Calculated properties

1. Ga₅AlP₆ [Cm], biaxially strained by +4.5% in the (001) plane, cell otherwise fixed: PBEsol mean distance to the nearest neighbour 2.405 Å, shortest distance from Ga to its first shell of neighbours 2.389 Å, longest distance from Ga to its first shell of neighbours 2.448 Å
2. TiWNi4 [C2/m], -2% biaxial strain in the (010) plane: PBE lattice constant a 8.390 Å, lattice constant b 2.829 Å, lattice constant c 6.782 Å, density 10.52 g/cm³, mean distance to the nearest neighbour 2.541 Å, shortest distance from W to its first shell of neighbours 2.540 Å
3. In4AsPN2 [P-42m]: PBEsol volume 20.6 Å³/atom
4. Ti6SeS5 [P-6m2]: PW91 density of states within about 0.4 eV of the Fermi level 0.569 states/eV per atom
5. SnHfSi₂O₈ [Pmmm]: MACE-MPA-0 (machine-learned potential) shear modulus (Hill average) 127.3 GPa, Young's modulus (Hill average) 321.8 GPa
6. Mn₃PtZn₄ [Cmmm], moments aligned ferromagnetically: r2SCAN density of states within about 0.4 eV of the Fermi level 0.487 states/eV per atom, spin polarisation near the Fermi level -37.70 %, largest spin moment on one atom 3.810 μB
7. WSeTe, sheet: HSE06@PBE ionization energy 4.94 eV
8. K₂ZnC₂O₆ [R3̄m]: MACE-MPA-0 (machine-learned potential) energy of formation -1.75 eV/atom
9. CeZr [R3̄m], +0.5% biaxial strain parallel to (0001): PBE density of states within about 0.2 eV of the Fermi level 2.563 states/eV per atom, mean Fermi velocity 2.437 10⁵ m/s, energy relative to the unstrained cell 0.263 meV/atom, mean in-plane stress, positive in tension 0.560 GPa
10. ScCu₂InO₄ [C2/m], -4.5% biaxial strain parallel to (010): LDA+U mean electron mass 0.51 m_e
11. Cu₂CdWO₄ [I4mm], under an applied pressure of 16 GPa: PBEsol density 8.946 g/cm³, shortest distance from W to its first shell of neighbours 1.862 Å, longest distance from W to its first shell of neighbours 1.862 Å, change in volume -28.86 %
12. TaTiRu2 [P4/mmm]: PBEsol volume 14.8 Å³/atom